## MgGa2O4 [P4122], (100) surface, ending in half a plane of Ga2O4 over MgGa3O4
DFT (r2SCAN) results
out-of-plane displacement of outer oxygen atoms (positive away from the slab centre): -0.01 Å
out-of-plane displacement of outer gallium atoms (positive away from the slab centre): -0.21 Å

## Sc2TeSe2 [Immm], Sc interstitial
r2SCAN+rVV10 with HSE06 band edges results
remark: further charges may be stable
(3+/2+) thermodynamic transition level above the valence band edge: 1.08 eV
(3+/2+) thermodynamic transition level below the conduction band edge: 0.25 eV
(2+/+) thermodynamic transition level above the valence band edge: 1.27 eV
(2+/+) thermodynamic transition level below the conduction band edge: 0.07 eV

## L12 NbRh3 (110) surface, terminated by a half layer of Rh, with NbRh beneath
DFT (r2SCAN) results
vacuum work function: 4.25 eV

## ordered Hg0.25Zn0.75Te [Pmn2_1], Te monovacancy, site 2a at 0 0.16 0.39, in the growth that favours it most
r2SCAN+rVV10 with HSE06 band edges results
remark: further charges may be stable
E_f(q = +2, E_F = E_VBM): 1.40 eV
E_f(q = +1, E_F = E_VBM): 2.21 eV
E_f(q = 0, E_F = E_VBM): 1.76 eV
E_f(q = -1, E_F = E_VBM): 3.20 eV
E_f(q = -2, E_F = E_VBM): 4.50 eV

## Cu2ZnSiSe2S2 [C2], Zn monovacancy
r2SCAN with HSE06 band edges results
remark: further charges may be stable
no. of unpaired e⁻ (charge -1): 1
no. of unpaired e⁻ (charge -2): 0.00

## perovskite lanthanum indate, La monovacancy, in the growth that favours it most
r2SCAN with HSE06 band edges results
remark: further charges may be stable
formation energy with the Fermi level at midgap: 2.30 eV

## FeTi2O5 [Cmcm], (100) surface, ending in FeTi2O5 over FeTi2O5
r2SCAN+U results
site-projected magnetic moment of the outermost Fe atoms: 3.35 Bohr magnetons

## Al7BN8 [Cm], Zr at the Al position, site 4b at 0.34 0.24 0.17
r2SCAN with HSE06 band edges results
PL band width W(300 K) for hole capture by the 0 state: 0.68 eV

## LaNbO4 [I41/a], Eu on La's site
r2SCAN with HSE06 band edges results
remark: further charges may be stable
no. of unpaired e⁻ (charge 0): 6
no. of unpaired e⁻ (charge -1): 7

## silver metagermanate [P2_12_12_1], N at the O position, site 4a at 0.19 0.64 0.71, in equilibrium with the phases into which the crystal would decompose
r2SCAN with HSE06 band edges results
formation energy with the Fermi level at midgap: 4.15 eV

## 9R-barium metasilicate, self-trapped hole (STH)
DFT (r2SCAN) results
E_trap: 0.56 eV
height of the level above the top of the valence band: 1.99 eV
lattice deformation energy: 1.43 eV

## BaMgIn11 (021) surface [C2/m], In-terminated, with In and MgIn3 beneath
DFT (r2SCAN) results
vacuum work function: 3.99 eV

## monoclinic hafnia, Al at the Hf position next to S at the O position
PBE0 results
remark: Al_Hf–S_O(+7) has rearranged away from the named sites; the host may rearrange around Al_Hf–S_O(+7); Al_Hf–S_O(+7) may not be converged; the host may rearrange around Al_Hf–S_O(+5); Al_Hf–S_O(+5) may not be converged; a level of Al_Hf–S_O may be missing
(7+/5+) thermodynamic transition level above the valence band edge: 0.97 eV

## Cd3SiO5 [P4/nmm], Al on Si's site, in the growth that favours it most
r2SCAN with HSE06 band edges results
remark: further charges may be stable
E_f(q = -1, E_F = E_VBM): 2.64 eV

## SrHfxZr1−xO3 (x = 0.5) [I4/mcm], substitutionally disordered alloy
DFT (r2SCAN) results
remark: The cell didn't keep the structure that is given, since the atoms of one kind of site moved 0.35 Å together, so its values are those of a distorted form
mean Hf–O bond distance in the given structure: 2.08 Å
mean Zr–O bond distance in the given structure: 2.10 Å

## SrTiSiO5 [C2/c], O vacancy, site 8f at 0.19 0.43 0.9, in the growth that favours it most
r2SCAN with HSE06 band edges results
remark: further charges may be stable
formation energy with the Fermi level at midgap: -2.40 eV

## Ba2GaBiP (100) surface [P2_1/m], P-terminated, with Ba beneath
r2SCAN+rVV10 results
average surface stress (f_xx + f_yy)/2 (positive in tension): 0.4 N/m

## Bi(BF4)3 [P63/m], Pb on Bi's site
hybrid DFT (HSE06) results
remark: further charges may be stable
(+/-) thermodynamic transition level above the valence band edge: 1.66 eV
(+/-) thermodynamic transition level below the conduction band edge: 6.30 eV

## Zr2CuZn3 [Pmm2], (001) surface, ending in half a plane of Zn over Zr and Zn
DFT (r2SCAN) results
vacuum work function: 4.50 eV

## Bi3InMo2O12 [C2/c], F at the O position, site 8f at 0.05 0.29 0.53
r2SCAN with HSE06 band edges results
remark: further charges may be stable
zero-phonon transition energy for hole capture by the q = 0 defect: 2.94 eV
E_rel (h⁺ capture at q = 0): 0.81 eV
⟨ħω⟩ (h⁺ capture, initial q = 0): 78 meV
lower limit on the Huang–Rhys factor for hole capture by a center of charge 0: 10.4
ΔE_b (classical, nonradiative hole capture, q = 0): 1.39 eV
PL peak position for radiative hole capture by the 0 charge state: 2.13 eV

## δ′-SrSiO3 [P21/c], (001) surface, ending in O over SrO
DFT (r2SCAN) results
offset of occupied surface levels above the VB edge: 0.77 eV
energy of the lowest unoccupied surface state below the CBM: 0.32 eV
average surface stress (f_xx + f_yy)/2 (positive in tension): 1.0 N/m

## c-boron nitride, N monovacancy
hybrid DFT (HSE06) results
remark: v_N can rearrange into a lower defect; shallow levels aren't counted
highest thermodynamically stable charge state: 3 e
lowest stable charge state: -1 e

## GeS2 [I-42d], (110) surface, ending in half a plane of Ge over S
DFT (r2SCAN) results
E_surf: 0.49 J/m²

## Ag2Ga2Te3Se [C2]
r2SCAN+rVV10 results
NN Ga–Se separation: 2.44 Å
NN Ga–Te separation: 2.62 Å
NN Ag–Se separation: 2.65 Å